Q: What does GGA-PBEsol give for tetragonal lithium plutonium oxide (Li3PuO4) (space group I4/mmm) (remark: doubtful)?
A: The density of states within about 0.2 eV of the Fermi energy is 0.418 states/eV per atom and the near-E_F spin polarization is 100 %.